Relaxed structures from a DFT study of interstitial Cu at the In core of the perfect 60° dislocation in InP (F-43m)

They can include metastable forms and reference structures, such as a clean host or a free molecule. Learned potentials proposed many of the starting structures, and made any amorphous part.

The defect in the dipole's cell (CuIn288P288, charge +1), relaxed in r2SCAN:
577
Lattice="19.6787 -20.5315 -0.9592 23.5939 20.5315 0.4259 0 0 16.707" pbc="T T T"
P 23.915 -3.852 -0.068
In 19.048 -2.975 -0.07
In 26.31 -2.981 -0.07
P 16.71 -3.882 0.038
P 21.708 -7.259 0.124
P 29.042 -7.222 0.119
In 24.109 -6.412 0.089
In 31.455 -6.337 0.075
P 31.614 -3.591 0.142
P 21.519 -17.534 0.213
In 23.977 -16.663 0.204
P 24.135 -14.095 0.224
In 26.579 -13.272 0.227
P 26.627 -10.683 0.188
In 21.775 -9.819 0.2
In 29.058 -9.839 0.203
In 16.907 -6.419 0.207
P 11.422 -0.628 0.238
In 16.816 -16.675 0.273
P 16.952 -14.123 0.34
In 19.347 -13.241 0.264
P 19.378 -10.685 0.262
In 14.626 -9.844 0.4
P 14.552 -7.316 0.411
In 34.267 -2.871 0.423
P 12.247 -10.707 0.538
In 12.063 -3.082 0.457
In 9.829 -6.613 0.644
P 42.147 -0.464 0.587
In 37.493 0.448 0.62
P 35.015 -0.396 0.701
P 7.413 -7.329 0.769
P 9.805 -4.126 0.803
P 38.008 2.966 0.773
In 5.361 -2.933 0.933
In 33.455 4.079 0.944
In 35.863 7.311 0.892
P 33.446 6.581 1.004
P 6.042 -0.448 1.143
In 1.327 0.466 1.108
P 31.096 3.197 1.07
In 31.02 10.689 1.109
In 8.573 0.383 1.164
P 9.215 2.898 1.193
In 28.664 7.356 1.176
P 28.622 9.878 1.209
In 11.796 3.598 1.274
P 11.776 6.252 1.252
P 26.314 6.426 1.303
In 14.188 7.203 1.319
P 14.212 9.835 1.253
P 21.49 9.811 1.342
In 16.656 10.67 1.327
In 23.889 10.692 1.308
P 23.955 13.248 1.348
P 16.737 13.256 1.33
In 26.35 14.152 1.299
P 16.857 2.955 1.439
In 26.445 3.885 1.355
P 19.118 6.389 1.379
In 21.522 7.25 1.368
In 19.19 14.095 1.37
P 19.419 16.656 1.436
P 26.548 16.7 1.396
In 21.879 17.549 1.44
P 14.923 -0.557 1.461
P 24.107 2.963 1.464
In 19.263 3.823 1.468
In 17.261 0.403 1.627
P 22.158 -0.462 1.716
P 29.313 -0.351 1.703
In 24.517 0.433 1.705
P 20.275 -3.851 2.039
In 22.651 -2.988 1.997
In 31.444 0.881 2.027
P 27.637 -3.806 2.058
In 15.501 -3.006 2.108
In 30.01 -2.805 2.076
P 25.373 -7.246 2.19
In 20.484 -6.402 2.205
In 27.79 -6.383 2.206
Cu 31.996 -4.788 2.226
In 20.362 -16.658 2.307
P 20.525 -14.1 2.347
In 22.941 -13.235 2.313
P 22.989 -10.668 2.29
P 30.261 -10.726 2.315
In 25.407 -9.824 2.272
P 18.108 -7.276 2.296
P 32.735 -7.101 2.305
P 17.942 -17.565 2.353
In 15.809 -13.231 2.439
In 18.189 -9.822 2.355
P 15.808 -10.694 2.476
In 13.363 -6.477 2.513
In 35.249 -6.377 2.461
P 13.222 -3.957 2.523
P 35.434 -3.8 2.521
In 11.053 -9.905 2.642
In 37.956 -2.981 2.575
P 11.017 -7.399 2.714
P 38.58 -0.475 2.703
In 41.034 0.439 2.682
In 34.066 0.694 2.833
In 6.288 -6.44 2.876
In 8.777 -3.174 2.92
In 36.958 3.929 2.875
P 6.375 -3.906 3.003
P 34.563 3.174 3.01
P 37.016 6.453 2.966
In 32.263 7.382 3.109
P 2.451 -0.428 3.193
In 4.921 0.462 3.227
In 29.92 4.057 3.171
P 32.222 9.892 3.181
P 9.526 -0.732 3.284
P 5.482 2.992 3.251
In 7.992 3.791 3.277
P 8.104 6.379 3.281
P 29.872 6.562 3.252
In 10.569 7.17 3.329
In 12.989 10.706 3.327
In 27.449 10.728 3.31
In 13.558 0.253 3.424
P 13.139 2.838 3.385
P 15.454 6.37 3.422
In 25.116 7.283 3.396
P 17.867 9.808 3.419
P 25.071 9.831 3.39
In 20.29 10.664 3.432
P 27.484 13.264 3.375
In 22.79 14.114 3.445
P 27.647 3.023 3.451
In 15.553 3.778 3.496
In 22.894 3.843 3.542
P 22.738 6.396 3.459
In 17.878 7.23 3.459
P 20.372 13.23 3.455
P 23.018 16.669 3.522
In 25.44 17.59 3.497
P 20.516 2.967 3.575
P 18.541 -0.458 3.758
P 25.755 -0.466 3.829
In 20.911 0.425 3.771
In 28.063 0.517 3.773
P 23.919 -3.851 4.112
In 19.048 -2.975 4.108
In 26.317 -2.982 4.12
P 16.71 -3.882 4.215
P 31.625 -3.559 4.219
P 21.709 -7.258 4.299
P 29.06 -7.211 4.322
In 24.11 -6.411 4.266
P 21.52 -17.533 4.39
In 23.978 -16.662 4.382
P 24.136 -14.093 4.401
In 26.581 -13.269 4.406
In 19.348 -13.24 4.441
P 19.378 -10.685 4.439
P 26.632 -10.68 4.369
In 21.775 -9.819 4.377
In 29.062 -9.831 4.402
In 16.907 -6.419 4.384
P 11.422 -0.628 4.415
In 16.817 -16.675 4.451
P 16.953 -14.123 4.517
In 31.479 -6.324 4.473
In 14.625 -9.845 4.577
P 14.552 -7.317 4.588
In 12.063 -3.082 4.633
In 34.265 -2.865 4.604
P 12.246 -10.709 4.714
In 9.829 -6.613 4.821
P 42.148 -0.463 4.766
In 37.494 0.45 4.8
P 7.413 -7.329 4.946
P 35.017 -0.392 4.883
P 9.804 -4.126 4.98
P 38.009 2.967 4.951
In 5.36 -2.933 5.111
In 33.452 4.072 5.122
In 35.861 7.308 5.07
P 31.095 3.18 5.243
P 33.444 6.575 5.181
P 6.041 -0.448 5.321
In 8.572 0.383 5.341
In 1.328 0.467 5.286
In 31.02 10.689 5.286
P 9.215 2.898 5.37
P 11.775 6.251 5.43
In 28.663 7.357 5.355
P 14.211 9.835 5.432
P 28.622 9.879 5.387
In 11.795 3.597 5.451
In 26.446 3.886 5.535
P 26.314 6.427 5.481
In 14.188 7.203 5.492
In 21.522 7.25 5.545
P 21.49 9.811 5.52
In 16.655 10.669 5.501
In 23.889 10.692 5.485
P 23.956 13.248 5.526
P 16.741 13.254 5.512
In 19.192 14.095 5.548
In 26.35 14.152 5.477
P 14.922 -0.558 5.638
P 16.857 2.955 5.615
P 24.108 2.962 5.642
In 19.263 3.823 5.645
P 19.118 6.389 5.556
P 19.421 16.656 5.622
P 26.548 16.7 5.574
In 21.88 17.549 5.621
In 17.261 0.403 5.804
P 22.159 -0.463 5.894
P 29.335 -0.431 5.873
In 24.519 0.431 5.885
P 20.278 -3.851 6.216
P 27.668 -3.816 6.23
In 22.654 -2.988 6.177
In 31.433 0.857 6.193
In 15.5 -3.006 6.285
In 30.1 -2.913 6.287
P 25.361 -7.252 6.368
In 20.485 -6.401 6.382
In 27.774 -6.392 6.398
P 17.941 -17.567 6.53
In 20.361 -16.659 6.484
P 20.524 -14.102 6.524
In 22.94 -13.236 6.491
P 22.987 -10.67 6.467
P 30.276 -10.733 6.497
In 18.189 -9.822 6.531
In 25.405 -9.827 6.452
P 18.109 -7.276 6.472
P 32.758 -7.18 6.523
In 15.809 -13.231 6.616
In 35.232 -6.382 6.637
P 15.808 -10.695 6.653
In 13.362 -6.477 6.689
P 13.222 -3.958 6.7
P 35.415 -3.807 6.698
In 11.052 -9.905 6.819
In 37.936 -2.986 6.754
P 11.016 -7.399 6.891
P 38.576 -0.48 6.881
In 41.03 0.437 6.86
In 34.054 0.694 7.015
In 6.289 -6.44 7.053
In 8.777 -3.174 7.097
In 36.955 3.928 7.053
P 37.016 6.452 7.143
P 6.375 -3.906 7.18
P 34.561 3.172 7.189
In 29.922 4.05 7.345
In 32.262 7.38 7.286
P 2.451 -0.428 7.371
In 4.92 0.462 7.404
P 5.481 2.992 7.428
P 29.872 6.556 7.427
P 32.221 9.889 7.358
P 9.525 -0.732 7.461
In 7.991 3.791 7.454
P 8.104 6.378 7.458
In 10.569 7.172 7.508
In 13.005 10.718 7.517
In 27.449 10.728 7.488
In 13.557 0.253 7.601
P 13.138 2.838 7.561
P 27.653 3.005 7.621
P 15.452 6.371 7.597
P 22.738 6.396 7.636
In 17.876 7.23 7.635
In 25.115 7.283 7.574
P 17.865 9.809 7.596
P 25.071 9.831 7.567
In 20.287 10.664 7.609
P 20.371 13.23 7.635
P 27.484 13.264 7.553
In 22.789 14.113 7.623
In 15.552 3.779 7.671
In 22.894 3.842 7.718
P 23.018 16.669 7.702
In 25.44 17.59 7.675
P 20.516 2.967 7.752
P 18.542 -0.458 7.934
In 20.911 0.425 7.947
In 28.084 0.494 7.928
P 25.765 -0.472 8.001
P 23.933 -3.849 8.286
In 19.048 -2.975 8.284
In 26.339 -2.988 8.292
In 24.108 -6.41 8.445
P 16.71 -3.882 8.392
P 31.581 -3.571 8.428
P 26.641 -10.674 8.545
P 21.707 -7.258 8.477
P 29.089 -7.195 8.489
P 21.52 -17.533 8.567
In 16.814 -16.677 8.627
In 23.978 -16.66 8.558
P 24.139 -14.092 8.578
In 26.583 -13.264 8.582
In 19.347 -13.241 8.618
P 19.378 -10.685 8.616
In 21.775 -9.819 8.554
In 29.074 -9.813 8.571
In 16.906 -6.419 8.56
In 31.509 -6.225 8.56
P 11.421 -0.629 8.592
P 16.951 -14.124 8.694
In 14.624 -9.845 8.753
P 14.551 -7.317 8.764
In 12.063 -3.082 8.81
In 34.219 -2.881 8.769
P 12.246 -10.709 8.891
P 42.146 -0.465 8.942
In 9.828 -6.614 8.997
In 37.482 0.444 8.975
P 7.413 -7.33 9.123
P 35.006 -0.408 9.056
P 38.006 2.962 9.127
P 9.804 -4.126 9.157
In 35.862 7.309 9.246
In 5.361 -2.934 9.288
In 33.453 4.074 9.3
P 31.096 3.186 9.423
P 33.444 6.577 9.359
P 6.042 -0.448 9.497
In 8.572 0.382 9.518
In 1.326 0.467 9.463
P 9.215 2.897 9.547
In 28.664 7.354 9.529
In 31.02 10.687 9.463
In 11.795 3.597 9.629
P 11.775 6.248 9.607
P 14.215 9.817 9.614
P 28.622 9.876 9.563
In 26.451 3.876 9.703
P 19.116 6.389 9.733
P 26.316 6.42 9.655
In 14.189 7.197 9.673
In 21.52 7.25 9.721
P 21.489 9.811 9.696
In 16.651 10.668 9.68
In 23.887 10.693 9.662
P 23.956 13.248 9.703
P 16.734 13.254 9.689
In 19.184 14.093 9.726
In 26.35 14.151 9.654
P 14.922 -0.558 9.814
P 16.856 2.954 9.79
P 24.11 2.96 9.816
In 19.262 3.823 9.821
P 19.413 16.655 9.798
P 26.549 16.699 9.752
In 21.873 17.548 9.798
In 17.26 0.402 9.979
P 22.163 -0.463 10.068
P 29.328 -0.416 10.059
In 24.524 0.428 10.054
In 22.658 -2.989 10.347
P 20.28 -3.85 10.391
P 27.679 -3.806 10.414
In 31.428 0.865 10.378
P 25.37 -7.247 10.542
In 15.5 -3.006 10.461
In 30.114 -2.888 10.455
P 22.99 -10.668 10.643
In 25.409 -9.823 10.625
P 18.107 -7.277 10.649
In 20.481 -6.401 10.558
In 27.788 -6.384 10.556
P 17.94 -17.568 10.706
In 20.36 -16.659 10.66
P 20.525 -14.101 10.7
In 22.941 -13.235 10.666
P 30.278 -10.73 10.668
In 18.188 -9.823 10.708
P 32.735 -7.166 10.655
In 15.808 -13.232 10.792
P 15.807 -10.695 10.83
In 35.208 -6.387 10.81
In 13.363 -6.478 10.866
P 13.222 -3.958 10.877
P 35.395 -3.808 10.865
In 37.92 -2.988 10.926
In 11.052 -9.905 10.996
In 41.026 0.435 11.036
P 11.017 -7.399 11.068
P 38.57 -0.483 11.056
In 6.289 -6.44 11.229
In 34.052 0.689 11.186
In 36.955 3.927 11.228
In 8.777 -3.174 11.274
P 37.015 6.451 11.32
P 6.376 -3.907 11.357
P 34.561 3.167 11.365
P 2.45 -0.428 11.547
In 29.92 4.053 11.522
In 32.262 7.38 11.463
P 32.221 9.89 11.535
P 9.526 -0.732 11.638
In 4.92 0.462 11.58
P 5.481 2.992 11.604
In 7.991 3.791 11.63
P 8.105 6.379 11.634
P 29.872 6.558 11.605
P 13.139 2.836 11.738
In 10.569 7.176 11.682
In 25.116 7.281 11.746
P 25.071 9.829 11.742
In 13.003 10.736 11.681
In 27.449 10.727 11.663
P 27.485 13.263 11.729
In 13.558 0.252 11.777
P 27.649 3.013 11.8
In 15.553 3.775 11.849
P 15.455 6.364 11.775
P 22.737 6.395 11.811
In 17.876 7.23 11.812
P 17.866 9.808 11.773
In 20.287 10.664 11.785
P 20.37 13.229 11.81
In 22.788 14.113 11.799
P 20.516 2.967 11.927
In 22.895 3.841 11.891
P 23.016 16.668 11.877
In 25.438 17.59 11.851
P 18.541 -0.457 12.11
In 20.911 0.425 12.12
In 28.074 0.503 12.104
P 25.76 -0.469 12.18
P 23.927 -3.85 12.462
In 19.048 -2.974 12.459
In 26.331 -2.986 12.456
In 24.105 -6.411 12.613
P 16.71 -3.882 12.568
P 31.584 -3.57 12.62
P 21.52 -17.533 12.743
In 23.977 -16.66 12.735
P 26.641 -10.675 12.719
In 21.774 -9.819 12.728
In 29.073 -9.814 12.739
P 21.705 -7.259 12.651
P 29.088 -7.195 12.659
In 16.907 -6.419 12.738
In 31.508 -6.226 12.701
In 16.814 -16.677 12.803
P 24.138 -14.092 12.754
In 26.583 -13.264 12.757
In 19.346 -13.241 12.794
P 19.377 -10.686 12.792
P 11.422 -0.629 12.769
P 16.951 -14.124 12.87
In 14.624 -9.845 12.93
P 14.552 -7.317 12.941
In 34.221 -2.88 12.946
In 12.063 -3.082 12.987
P 12.246 -10.709 13.068
P 42.145 -0.465 13.117
In 9.829 -6.613 13.174
P 35.007 -0.407 13.232
In 37.483 0.444 13.15
P 7.413 -7.329 13.299
P 9.805 -4.126 13.334
P 38.006 2.962 13.303
In 35.861 7.308 13.423
In 5.361 -2.934 13.463
In 33.452 4.071 13.475
P 33.444 6.575 13.535
In 1.325 0.466 13.638
P 31.094 3.182 13.599
In 31.02 10.689 13.639
P 6.04 -0.448 13.673
In 8.571 0.382 13.694
P 9.214 2.896 13.723
In 28.663 7.356 13.706
P 28.622 9.878 13.739
In 11.795 3.596 13.804
P 11.775 6.247 13.781
P 26.314 6.427 13.832
In 14.189 7.197 13.845
P 14.215 9.816 13.778
In 23.888 10.691 13.838
In 26.35 14.151 13.83
In 26.445 3.885 13.879
P 19.117 6.389 13.91
In 21.521 7.249 13.897
P 21.489 9.811 13.872
In 16.65 10.669 13.855
P 23.956 13.247 13.878
P 16.731 13.255 13.859
In 19.182 14.093 13.899
P 26.549 16.699 13.927
P 14.923 -0.557 13.991
P 16.857 2.955 13.97
P 24.107 2.962 13.993
In 19.263 3.823 13.997
P 19.409 16.655 13.967
In 21.871 17.548 13.971
P 22.157 -0.463 14.245
P 29.323 -0.416 14.238
In 17.262 0.403 14.157
In 24.515 0.431 14.228
In 22.651 -2.988 14.522
P 20.276 -3.852 14.567
P 27.653 -3.817 14.595
In 15.501 -3.006 14.638
In 30.073 -2.904 14.599
In 31.429 0.86 14.552
P 25.356 -7.254 14.715
In 20.484 -6.402 14.735
In 27.767 -6.396 14.712
In 20.361 -16.66 14.836
In 22.939 -13.237 14.842
P 22.985 -10.671 14.819
P 30.276 -10.734 14.84
In 25.403 -9.829 14.797
P 18.109 -7.277 14.826
P 32.758 -7.183 14.789
P 17.94 -17.567 14.882
P 20.523 -14.102 14.877
In 18.189 -9.823 14.884
In 15.809 -13.232 14.969
P 15.808 -10.695 15.006
In 13.363 -6.477 15.043
In 35.228 -6.383 14.988
P 35.406 -3.807 15.039
P 13.222 -3.958 15.054
In 37.931 -2.986 15.101
In 11.053 -9.905 15.172
P 11.017 -7.399 15.245
P 38.574 -0.481 15.231
In 41.029 0.436 15.211
In 6.289 -6.44 15.406
In 34.054 0.691 15.359
In 36.955 3.927 15.404
P 6.376 -3.906 15.533
In 8.777 -3.174 15.45
P 34.561 3.169 15.542
P 37.015 6.451 15.496
In 32.263 7.382 15.639
P 2.45 -0.428 15.723
In 29.922 4.055 15.697
P 32.221 9.891 15.711
P 9.526 -0.732 15.813
In 4.92 0.461 15.757
P 5.481 2.992 15.781
In 7.99 3.79 15.806
P 8.104 6.377 15.81
P 29.872 6.56 15.781
In 13.004 10.716 15.846
In 27.449 10.728 15.84
P 13.139 2.838 15.915
In 10.569 7.171 15.856
In 25.116 7.282 15.925
P 17.865 9.81 15.949
P 25.071 9.831 15.92
P 27.485 13.264 15.906
In 13.558 0.253 15.955
P 27.646 3.025 15.975
In 15.553 3.779 16.027
P 15.452 6.371 15.953
P 22.738 6.396 15.989
In 17.877 7.231 15.989
In 20.288 10.664 15.962
P 20.369 13.23 15.984
In 22.788 14.112 15.974
In 25.439 17.589 16.026
P 20.516 2.967 16.104
In 22.894 3.842 16.07
P 23.017 16.668 16.05
P 18.541 -0.458 16.288
In 20.911 0.425 16.299
In 28.057 0.518 16.266
P 25.751 -0.466 16.355
